[DD-PBE0 on HSE06 geometries] sinoite (disilicon dinitride oxide), nearest-neighbor F_O–F_O pair, charge -1, spin 1/2, about Cs symmetry, nucleus: Si with 1 O at 1.64 Å and 3 N at 1.72 to 1.73 Å, 3.03 Å from the atom with the most spin, mean of 2 alike (remark: this charge is never the stable one; the isotropic part lacks core polarization): ²⁹Si isotropic hf coupling (Axx + Ayy + Azz)/3 = -27.2 MHz, anisotropic ²⁹Si hyperfine constant b (A∥ = a + 2b) = -1.64 MHz
[DD-PBE0 on HSE06 geometries] alpha-Al2O3 (R-3c), interstitial Ta, charge +2, spin 1/2, about Ci symmetry (remark: this charge is never the stable one): total aluminum spin population = 0.04 electrons, total oxygen spin population = 0.27 electrons, total tantalum spin population = 0.69 electrons
[r2SCAN+rVV10] MeOH adsorbed on hydroxylated monoclinic ZrO2(001), with 7.5 bridging OH per nm², molecularly adsorbed at 0.93 per nm²: q_ads (Bader, net) = 0.02 e, shift in the local vacuum level above the surface upon adsorption = -0.50 eV
[PBE0-D3(BJ)//ωB97X-D3(BJ)] gas-phase ion-pair formation e⁻ + InCl2(hfac) → InCl2⁺ + hfac⁻ + e⁻, hfac: hexafluoroacetylacetonato (remark: not checked against measurements): thermochemical threshold at 0 K = 7.81 eV
[B3LYP-D4/C-PCM] TS1 of aqueous Si-N bond scission by acid hydrolysis with H3O⁺ in the SiN cluster model SiF3-NHSiH3, 1 further explicit water, etchant at 1 mol/L, associative path; at this point: Si-O forms: r(Si–N_leaving) = 1.756 Å, imaginary frequency magnitude = 72 cm^-1, incipient Si–O bond length = 2.828 Å, entering group–reaction centre–leaving group angle = 68 deg
[RPBE] Mg in the symmetric tilt Σ3(111)/[1-10] GB of fcc Rh, area per solute atom of 0.75 nm² (remark: only its sign in r2SCAN was checked against measurements): free-surface minus interface segregation energy per solute atom (Rice-Wang, negative = embrittling), with the most stable site on either fracture surface = -0.46 eV
[DFT-r2SCAN] Mn substituting for Mo at the coincidence interface of tetragonal MoSi2(110) with β-Si3N4(0001), one solute atom per 0.53 nm², matched at 3:1 surface cells, rotated by 29.9°, Si3N4 strained by 3.1% and 2.8% (remark: not checked against measurements; an idealized interface, with no sites tried inside the Si3N4; the fracture surfaces are metastable): free-surface segregation energy (substitutional, bulk MoSi2 reference, solute on the MoSi2 fracture face, negative = binding) = -1.34 eV
[PBEsol on HSE06 geometries] β-Ga2O3 (C2/m), Ca on Ga's site next to Zr on Ga's site, charge +1, spin 1/2, on the Ga site with 6 O at a mean 2.00 Å and the Ga site with 6 O at a mean 2.00 Å, about C1 symmetry: total calcium spin population = 0.00 electrons, total gallium spin population = -0.01 electrons, total oxygen spin population = 1.02 electrons, total zirconium spin population = 0.00 electrons
[ωB97M-V/SMD//B3LYP-D4] intermediate in the aqueous oxidation of the Si-Si bond of SiH2(SiH3)-SiH3 (a cluster model of silicon) by H2O2, 1 further explicit water, etchant at 1 mol/L, multistep oxidation; at this point: with the bond whole: Wiberg bond index of the Si–Si bond to the leaving group = 0.98, IAO net charge q(Si) of the central atom = 0.18 e, IAO charge on the leaving Si = 0.48 e
[rev-vdW-DF2 on r2SCAN+rVV10 geometries] a-SiOCN containing 11 at.% H (Si40O40N18C10H14 cell), reaction Si-O + H2S → Si-SH + H-O of one molecule with one Si-O bond, attack on one representative Si center with 2 O, 1 N and 1 C neighbors, breaking its 1.66 Å bond to the O that bridges 2 Si at 120° (remark: not checked against measurements; the glass is a bond-switching model): energy of the pre-reaction complex relative to the gas-phase molecule and the bare glass = 0.15 eV
[DFT-r2SCAN] WSi2 (tungsten silicide) (I4/mmm), vacancy-mediated Ge diffusion, substituting for Si, as a complex with a vacant Si site (remark: not checked against measurements; may not be converged with the cell's size): impurity–vacancy binding energy (positive if attractive) = 0.22 eV
[r2SCAN+rVV10] monoclinic HfO2(001) after amination, bearing bridging NH2 at 3.8 nm⁻² and bridging OH at 3.8 nm⁻², band of the twist of NH2 bonded to two Hf (one mode per cell) at the reacting site after the step N-H* + MoO2Cl2 → N-MoO2Cl* + HCl, cell area 1.1 nm² (remark: such values missed their lab check in r2SCAN+rVV10; the product may have lower forms): harm. freq. = 695 cm^-1
[DD-RSH-CAM] In3AlAs4 (P-43m), Au on In's site, an ordered alloy (remark: a charge may not be stable): lowest stable net charge = -2 e
[DFT-PBEsol] 2D Si2SSe (SnS prototype), top Si+S, bottom Si+Se, without the polar distortion, at its own equilibrium lattice (remark: not checked against measurements; the gap closes away from the polar form, so it's sensitive to the k-mesh; the gap closes, so it's sensitive to the k-mesh): relative energy (polar phase set to zero) = 79.00 meV per 4-atom cell
[r2SCAN+rVV10//rev-vdW-DF2] step CH3CH2I* → CH3CHI* + H* on DMBD-precovered Ru(0001) (1.3 DMBD/nm²), 1.59 nm² cell, dmbd: 2,3-dimethylbutadiene (remark: the same calculation in rev-vdW-DF2 missed its lab check on clean surfaces' barriers; any barrier to entering the layer is left out; only an estimate, as no saddle converged; further bonds break past the saddle; the top lies below the separated reactants or products): apparent activation energy relative to the gas-phase reactant = -0.85 eV
[ωB97M-V//ωB97X-D3(BJ)] gas-phase dissociation NbCl4(NHtBu)⁺ → NbCl4⁺ + NHtBu (remark: not checked against measurements; the ion is at best metastable): dissociation energy at 0 K = 1.84 eV
[DD-RSH-CAM] zircon-type hafnium(IV) silicate, Ta_i (remark: this charge state isn't settled): minimum Ta–O interatomic distance in charge state -1 = 2.09 Å, minimum Ta–O interatomic distance in charge state -2 = 2.19 Å, minimum Ta–O interatomic distance in charge state -4 = 1.97 Å, minimum Ta–O interatomic distance in charge state -5 = 2.03 Å
[optB88-vdW//rev-vdW-DF2] reaction HI* → H* + I* on Ir(111) precovered with 1.9 hfac per nm², 1.61 nm² cell, hfac: hexafluoroacetylacetonate (remark: the same calculation in rev-vdW-DF2 missed its lab check on clean surfaces' barriers; any barrier to entering the layer is left out; the saddle is mainly another motion than the bond's breaking): apparent activation energy relative to the gas-phase reactant = -0.77 eV
[transition-state theory with Eckart tunneling on PW6B95-D3(BJ)//ωB97X-D3(BJ)] abstraction Al(CH3CH(CH3)O)(CH3)2 + CF3 → Al(CH3C(CH3)O)(CH3)2 + CHF3 in the gas phase: log₁₀ of the rate coefficient in cm³ molecule⁻¹ s⁻¹ at 100 °C in the high-pressure limit = -15.6, log₁₀ of the rate coefficient in cm³ molecule⁻¹ s⁻¹ at 200 °C in the high-pressure limit = -15.5, log₁₀ of the rate coefficient in cm³ molecule⁻¹ s⁻¹ at 300 °C in the high-pressure limit = -15.4, log₁₀ of the rate coefficient in cm³ molecule⁻¹ s⁻¹ at 400 °C in the high-pressure limit = -15.3
[r2SCAN+rVV10] zero-bias junction of FE Hf0.5Zr0.5O2(001) (Pca2_1) with Ti-terminated TiN(111) on both sides, 8 cation planes thick, ordered alloy, rock-salt TiN strained to fit the film, abrupt single-domain model, polarization counted from cubic fluorite, with 1 O removed for each outermost cation at its top interface, polarized away from the top interface (remark: the same calculation in HSE06 missed its lab check; the film became distorted at an interface): electron Schottky barrier height with polarization pointing toward the interface = 0.43 eV
[HSE06+D3(BJ)] near-interface oxygen interstitial in a-Al2O3/ML-MoS2, 0.4 Å into the monolayer MoS2 from interface 1, bonded to 1 S at charge 0, bonded to 2 Al + 1 H at charge -2, Fermi level at the VBM of monolayer MoS2, against O2 molecules (remark: one site in one model; includes a wider rearrangement of the stack; the defect moves or rebonds away from this site; not converged with the cell's size; not checked against measurements): formation energy (q = 0) = -0.44 eV
[RPBE on r2SCAN geometries] Au (gold) (Fm-3m), Rh_Au (remark: not checked against measurements): heat of solution of Rh from bulk rhodium = 0.36 eV
[DFT-r2SCAN] amorphous indium gallium zinc oxide with an atomic ratio of In:Ga:Zn = 2:1:3, O atom (bonded to 1 In, 1 Ga and 1 Zn; 3.30 Å from the defect) at interstitial H (charge -1; as a hydroxyl; nearest metals Zn at 2.5 Å, Zn at 2.6 Å, Zn at 2.6 Å, Ga at 2.7 Å and In at 2.7 Å) (remark: such values missed their lab check; a learned potential made the glass; it may ionize in a larger cell; metals trap two of the electrons, and in HSE06 such forms are almost never as stable as charge +1): ¹⁷O QCC (C_Q) = 4.72 MHz, asymmetry parameter η of the electric field gradient tensor = 0.73
[LC-ωPBE + transition-state theory with a kT/h prefactor] an N dangling bond (backed by three Ga) near the interface of HfO2 on GaN(0001), 1.2 Å into the GaN from interface 2, the N face, (000-1), of GaN against HfO2, total charge 0, reaction: N• + H2 → N-H + H (remark: one path at one site in one model; the released atom ends up bonded, not free; not checked against measurements): log10 of the ZPE-corrected forward rate constant in s⁻¹ at 125 °C = 9.7, log10 of the ZPE-corrected forward rate constant in s⁻¹ at 400 °C = 11.2
[r2SCAN+rVV10] clean Mo(110) surface, band of the bend of CH bonded to two C and two Mo (mixed with the bend of CH bonded to two C and Mo; C-C stretch of CH bonded to two C and Mo; the 4th highest in wavenumber of 7 such; 2 modes per cell) at the reacting site after the step RuCp2 → Ru(C5H5)* + C5H5*, cell area 1.1 nm² (remark: not checked against measurements; the product may have lower forms): IR intensity per cell from the dynamic dipole normal to the surface = 0.9 km/mol
[harmonic transition-state theory on rev-vdW-DF2] the reaction SiH3N(CH3)2* → SiH2N(CH3)2* + H* on Si-terminated tetragonal MoSi2(112) precovered with 8.1 CO per nm², 1.24 nm² cell (remark: this method missed its lab check on clean surfaces' barriers; the surface itself rearranges; the layer rearranges into a lower form than its reference; the layer has a lower arrangement that the search missed; counts from the reactant's rearranged layer; the top may be too high, as its layer is in a higher form than the reactant's; may include a further rebuilding of the surface; only an estimate, as no saddle converged; may be too fast, as any rise to the separated fragments isn't counted): log10(kf/s⁻¹) at 200 °C = 1.1, log10(kf/s⁻¹) at 300 °C = 3.0, log10(kf/s⁻¹) at 400 °C = 4.4
[DFT-HSE06] Pb2ZrTiO6 (lead zirconate titanate 50/50) (R3m), Mn_Ti (remark: this charge state isn't settled): minimum Mn–O interatomic distance in charge state -2 = 2.08 Å, off-center displacement of Mn (charge state -2) = 0.04 Å, minimum Mn–O interatomic distance in charge state -3 = 2.09 Å, off-center displacement of Mn (charge state -3) = 0.02 Å
[HSE06 on r2SCAN geometries] amorphous In-Ga-Zn oxide (In:Ga:Zn = 2:3:1), Zn atom (bonded to 4 O; 3.39 Å from the defect) at an O vacancy holding one H (charge -1; as H on metal; the missing O was bonded to 1 In and 2 Ga; nearest metals In at 1.8 Å, Ga at 1.8 Å, Ga at 2.4 Å, Zn at 2.8 Å and In at 2.9 Å) (remark: such values missed their lab check; a learned potential made the glass; metals trap two of the electrons, and in HSE06 such forms are almost never as stable as charge +1; the sign means little, as η is near 1): C_Q (e²qQ/h) of ⁶⁷Zn = -19.1 MHz
[PBEsol ΔSCF on r2SCAN geometries] 4H-carborundum (P63mc), nearest-neighbor Ga_Si–C_i pair, 4H polytype, charge -1, on the Si site with 4 C at 1.88 to 1.89 Å and the C site with 4 Si at 1.88 to 1.90 Å, atom: C with 1 C at 1.35 Å, 2 Si at 1.78 to 1.87 Å and 1 Ga at 2.14 Å, part of the defect (remark: such values missed their lab check): C 1s binding energy minus its site-averaged value in the defect-free lattice = -0.52 eV
[DFT-r2SCAN] N-doped Si3Ge (P-4m2, 0.694% of Si sites substituted, 2.5×10²⁰ cm⁻³), ordered alloy, periodic array of neutral dopants, site next to 4 Si, undoped r2SCAN lattice, site symmetry m, no SOC (remark: not checked against measurements): ΔEV on doping (host-core aligned) = -0.008 eV, spectral weight PKm(k) of the valence band edge state = 95 %, N contribution to the valence band maximum = 0.7 %, Ev(minority spin) − Ev(majority spin) = -0.010 eV, CBM energy of the doped crystal relative to the pristine CBM, after alignment at the host cores = 0.008 eV, unfolded spectral weight of the conduction band minimum = 99 %
[r2SCAN+rVV10 + transition-state theory with a kT/h prefactor] unsaturated bond on a Si atom bonded to three other Si atoms, close to the interface of HfO2 on Si(001), 0.7 Å into the Si from interface 2, the lower (001) face of Si against HfO2, total charge 0, reaction: Si-H + HF → Si-F + H2 (remark: one path at one site in one model; not checked against measurements): log10 of the ZPE-corrected forward rate constant in s⁻¹ at 125 °C = -5.6, log10 of the ZPE-corrected forward rate constant in s⁻¹ at 400 °C = 2.2, log10 of the ZPE-corrected reverse rate constant in s⁻¹ at 125 °C = -16.8, log10 of the ZPE-corrected reverse rate constant in s⁻¹ at 400 °C = -4.4
[TASK on r2SCAN geometries] GaSb (F-43m) with Zn on 6.25% of the Ga sites (1.1×10²¹ cm⁻³), periodic array of neutral dopants, at the undoped r2SCAN+rVV10 lattice, no spin-orbit coupling (remark: the same calculation in HSE06 missed its lab check): increase in the optical gap ΔEg,opt (undoped host, rigid bands, equal hole density) = 0.732 eV, optical hole mass with EF shifted rigidly in the undoped host bands to give the same hole count = 0.334 mₑ, unscreened ħω_p (undoped host, rigid bands, same hole concentration) = 2.13 eV